| compound | symmetry | case | theory | remark | result |
|---|---|---|---|---|---|
| La₃CdO | Pm3̄m, No. 221 | - | r2SCAN | - | density of states within about 0.2 eV of the Fermi level 0.667 states/eV per atom |
| TaCuSi | P6₃/mmc, No. 194 | on the lattice of HfCuSi | optB86b-vdW | - | density of states within about 0.2 eV of the Fermi level 0.395 states/eV per atom |
| La₃AuGa₅ | P6̄2m, No. 189 | - | PBEsol | - | density of states within about 0.2 eV of the Fermi level 0.525 states/eV per atom |
| Ca₂CuRh₃ | R3̄m, No. 166 | - | OFR2 | - | density of states within about 0.2 eV of the Fermi level 0.975 states/eV per atom |
| Au4Ni | I4/mmm | - | WC | - | density of states within about 0.2 eV of the Fermi level 0.502 states/eV per atom |
| Ti2ZrSe4Te2 | P-3m1 | on the lattice of Hf2ZrSe4Te2 | rev-vdW-DF2 | - | density of states within about 0.2 eV of the Fermi level 0.342 states/eV per atom |
| PbSiGe₂ | Pmm2, No. 25 | - | HSE06 | - | density of states within about 0.2 eV of the Fermi level 0.027 states/eV per atom |
| PdCu₂Ag | P4/mmm, No. 123 | - | HSE06 | - | density of states within about 0.2 eV of the Fermi level 0.217 states/eV per atom; mean Fermi velocity 10.23 10⁵ m/s; shear modulus (Hill average) 36.53 GPa; Young's modulus (Hill average) 99.99 GPa; elastic constant C11 182.2 GPa; elastic constant C12 82.50 GPa |
| CaYFe₂O₅ | P4/mmm, No. 123 | on the lattice of BaYFe2O5 | HSE06 | - | density of states within about 0.2 eV of the Fermi level 0.061 states/eV per atom; spin polarisation near the Fermi level -100 %; largest spin moment on one atom 3.941 μB |
| Co2Ag2Ir3 | Cm | +1.6% biaxial strain in the (001) plane, other dimensions held | r2SCAN | - | density of states within about 0.2 eV of the Fermi level 0.761 states/eV per atom; spin polarisation near the Fermi level -33.97 %; largest spin moment on one atom 2.170 μB |
| Si₂BGe | C2/m, No. 12 | - | r2SCAN | doubtful: a label or description may not fit the structure that was computed | density of states within about 0.2 eV of the Fermi level 0.406 states/eV per atom |
| YPd4Cu2Si | R-3m | +1.5% biaxial strain in the (0001) plane, other dimensions held | r2SCAN | - | density of states within about 0.2 eV of the Fermi level 0.447 states/eV per atom; mean in-plane stress, positive in tension 4.656 GPa |
| V₅Ru₃ | P4/mmm, No. 123 | +0.75% biaxial strain in the (001) plane | rev-vdW-DF2 | - | density of states within about 0.2 eV of the Fermi level 1.117 states/eV per atom |
| NbCoGa | P6̄2m, No. 189 | - | OFR2 | - | density of states within about 0.2 eV of the Fermi level 0.569 states/eV per atom |
| WMn₂GaB₄ | Pmmm, No. 47 | - | PBEsol | - | density of states within about 0.2 eV of the Fermi level 0.442 states/eV per atom; spin polarisation near the Fermi level 2.95 %; largest spin moment on one atom 1.204 μB; magnetocrystalline anisotropy (positive for an easy axis) 0.032 meV/atom; magnetocrystalline anisotropy per volume (positive for an easy axis) 0.560 MJ/m³; orbital moment of the most magnetic element 0.002 μB |
| TiMnIrPt | Pmmm | - | HSE06 | - | density of states within about 0.2 eV of the Fermi level 0.268 states/eV per atom; spin polarisation near the Fermi level -64.06 %; largest spin moment on one atom 4.038 μB |